Computed values

We ran r2SCAN+rVV10 on rhombohedral potassium scandium uranium selenide K3Sc3USe8 (R-3m) and found that its electron effective mass in the ab plane is 1.8 m0.
We ran DFT-HSE06 on Y2O2IBr (P4mm) and found that its calculated E_gap is 4.54 eV.
We ran r2SCAN+U on ZnFeP2O7 (P-1) and found that its electron band mass is 0.81 m0.
We ran r2SCAN+U shifted to the HSE06 gap on orthorhombic gadolinium manganese oxide GdMnO3 (Pnma) and found that its na(589 nm) is 2.45, its real part of the refractive index for E ∥ b at 589 nm is 2.35 and its RI at 589 nm (along c) is 2.55.
We ran DFT-r2SCAN on monoclinic intermetallic CoRh2Ir8 (C2/m) and found that its average Bader charge of Co is 0.59 e, its average Bader charge of Rh is 0.10 e and its average Bader charge of Ir is -0.10 e.
When monoclinic AgBSe2 (C2/c) is calculated with r2SCAN+rVV10, the C44 is 13.4 GPa, the C55 is 32.5 GPa, the C66 is 17.1 GPa, the C15 is -19.5 GPa, the C25 is -9.9 GPa and the C35 is -30.7 GPa.
We ran DFT-r2SCAN on tetragonal GaSb2O6 (P42/mnm) and found that its Re εr at 633 nm wavelength is 1.9 and its absorptive part ε2 of the complex permittivity for 633 nm light is 0.53.
We ran r2SCAN+rVV10 on monoclinic cesium indium chloride CsIn4Cl5 (C2/m) and found that its Vzz(Cs) is -3.39 ×10²¹ V/m², its EFG asymmetry parameter η at the Cs site is 0.23, its magnitude of CQ(Cs) is 0.281 MHz and its highest zero-field quadrupole resonance frequency of the Cs nuclei is 0.060 MHz.
When trigonal potassium strontium nickel fluoride K3SrNi2F9 (P-3m1) is calculated with DFT-HSE06, the calculated E_gap is 6.52 eV.
When monoclinic Ag3Po2Cl2 (C2/m) is calculated with r2SCAN+rVV10, the interband part of Im ε(ω) at a photon energy of 0.5 eV is 6.9, the interband part of Im ε(ω) at a photon energy of 0.75 eV is 7.1, the interband part of Im ε(ω) at a photon energy of 1 eV is 9.5, the interband part of Im ε(ω) at a photon energy of 1.25 eV is 8.0, the interband part of Im ε(ω) at a photon energy of 1.5 eV is 6.1 and the interband part of Im ε(ω) at a photon energy of 2 eV is 8.0.
We ran DFT-r2SCAN on Ag3Zn3In (P63/m) and found that its N_4d(EF) of Ag in states/(eV·Ag atom) is 0.047, its N_3d(EF) of Zn in states/(eV·Zn atom) is 0.006, its N_5s(EF) of In in states/(eV·In atom) is 0.064 and its N_5p(EF) of In in states/(eV·In atom) is 0.53.
When hexagonal hafnium ruthenium germanide HfRuGe (P-62m) is calculated with DFT-r2SCAN, the mean Bader atomic volume of hafnium is 13.3 Å³, the mean Bader atomic volume of ruthenium is 18.5 Å³ and the mean Bader atomic volume of germanium is 16.8 Å³.
When monoclinic intermetallic Sr2PtAgZn6 (C2/m) is calculated with DFT-r2SCAN, the density of electronic states at εF is 0.48 per eV per atom.
When hexagonal erbium iron germanide ErFe6Ge6 (P6/mmm) is calculated with DFT-r2SCAN, the C_abs/V of a small sphere in water (400–700 nm) is 12 μm²/μm³ and the C_abs/V of a small sphere in water (700–1350 nm) is 4.5 μm²/μm³.
When orthorhombic strontium zinc silicide SrZn4Si2 (Cmmm) is calculated with DFT-r2SCAN, the C11 is 154 GPa, the C12 is 49.9 GPa, the C13 is 21.6 GPa, the C22 is 129 GPa, the C23 is 41.5 GPa and the C33 is 151 GPa.
When monoclinic intermetallic LaYPd (P21/c) is calculated with DFT-r2SCAN, the n(Pd 4d) per atom summed over filled states is 9.2 and the DOS-weighted average of E − EF over occupied Pd 4d states is -3.59 eV.
When Hf3MoFe8 (R3m) is calculated with DFT-r2SCAN, the plasma frequency is 2.91 eV, the root mean square (RMS) electron velocity on the Fermi surface is 2.93 ×10⁵ m/s, the product of electrical resistivity ρ and carrier mean free path λ is 18.0 ×10⁻¹⁶ Ω m², the smallest principal plasma frequency is 2.85 eV, the ωp,max is 3.04 eV and the resistivity–mean free path product along the best axis is 16.5 ×10⁻¹⁶ Ω m².
We ran r2SCAN+U on tetragonal francium lithium tungsten oxide FrLiWO4 (I-4) and found that its electron band mass is 0.52 m0.
When tetragonal PrZn2PN4 (I-42m) is calculated with DFT-r2SCAN, the electron band mass is 0.32 m0.
We ran r2SCAN+U on orthorhombic strontium iron indium oxide Sr2FeInO5 (Cmc21) and found that its shortest Fe–O distance is 1.86 Å, its shortest In–O distance is 2.18 Å and its shortest Sr–O distance is 2.48 Å.
When epsilon-AuSn2 is calculated with DFT-r2SCAN, the C_abs/V of a small sphere in water (400–700 nm) is 9.4 μm²/μm³ and the C_abs/V of a small sphere in water (700–1350 nm) is 2.9 μm²/μm³.
When CaPt4Zn4 (P42/nmc) is calculated with DFT-r2SCAN, the spectral reflectance R(λ) at 450 nm is 51 %, the spectral reflectance R(λ) at 550 nm is 54 %, the spectral reflectance R(λ) at 633 nm is 54 % and the spectral reflectance R(λ) at 650 nm is 55 %.
We ran r2SCAN+rVV10 on orthorhombic barium uranium copper arsenide BaUCuAs3 (Cmcm) and found that its shortest Cu–As distance is 2.42 Å, its shortest U–As distance is 2.73 Å and its shortest Ba–As distance is 3.27 Å.
When monoclinic In2SnBr2Cl2 (C2/m) is calculated with r2SCAN+rVV10, the Vzz(Br) is 13.9 ×10²¹ V/m², the EFG asymmetry parameter η at the Br site is 0.03, the magnitude of CQ(Br) is 103 MHz, the highest zero-field quadrupole resonance frequency of the Br nuclei is 51.7 MHz, the Vzz(Cl) is -4.93 ×10²¹ V/m² and the EFG asymmetry parameter η at the Cl site is 0.92.